Sc₂SbSe (#187), Sb-121 Moessbauer spectrometry by r²SCAN -> Sb isomer shift relative to InSb 1.52 mm/s, antimony nuclear quadrupole coupling e²Qq -0.38 mm/s, electric field gradient Vzz at Sb 0.87 ×10²¹ V/m², quadrupole asymmetry parameter for antimony 0.00
Pd₉AuBi₂ (#123) by r²SCAN -> worst-axis ρ0λ 28.2 ×10⁻¹⁶ Ω m²
Hg₂O₂HBr (#65) by r2SCAN+SOC -> r2SCAN+SOC band gap 1.23 eV
Ba₄AlNbO₈ (#65) by r²SCAN -> Ba 5p orbital occupancy per atom 5.9, VBM-referenced center of mass of the occupied Ba 5p partial DOS -10.87 eV, Al 3p orbital occupancy per atom 0.7, VBM-referenced center of mass of the occupied Al 3p partial DOS -3.59 eV, Nb 4d orbital occupancy per atom 2.7, VBM-referenced center of mass of the occupied Nb 4d partial DOS -3.78 eV
CePt₅ (#191) by r²SCAN -> real part of the dielectric function at 633 nm -7.5, imaginary dielectric function ε2(633 nm) 27
Ba₂IrPtGe (#129), Ir-193 Moessbauer spectrometry by r²SCAN -> isomeric shift of iridium referred to Ir metal -0.53 mm/s
PuBrF₆ (#12) by r2SCAN+rVV10 -> V/N 17.2 Å^3/atom
RhAgSn₄ (#140) by r²SCAN -> electric field gradient Vzz at Rh -2.66 ×10²¹ V/m², quadrupole asymmetry parameter for rhodium 0.00, electric field gradient Vzz at Ag -7.67 ×10²¹ V/m², quadrupole asymmetry parameter for silver 0.00, electric field gradient Vzz at Sn 6.92 ×10²¹ V/m², quadrupole asymmetry parameter for tin 0.61
MgNb₂Rh₃Bi₃ (#9) by r²SCAN -> electric field gradient Vzz at Mg -0.39 ×10²¹ V/m², quadrupole asymmetry parameter for magnesium 0.17, Mg quadrupolar coupling magnitude 1.86 MHz, highest ν_NQR(Mg) 0.553 MHz
K₂Ac₂Hf₃O₁₀ (#139) by r²SCAN -> average volume of potassium atoms by Bader partitioning 20.4 Å^3, average volume of actinium atoms by Bader partitioning 20.9 Å^3, average volume of hafnium atoms by Bader partitioning 10.0 Å^3, average volume of oxygen atoms by Bader partitioning 14.8 Å^3
Sr₂LaTi₂O₇ (#8) by r2SCAN+U -> shortest Ti–O distance 1.87 Å, shortest La–O distance 2.30 Å, shortest Sr–O distance 2.45 Å
Tl₂Cu₂MnBr₆ (#12) by r2SCAN+U+rVV10 -> CBM effective mass 0.52 m_0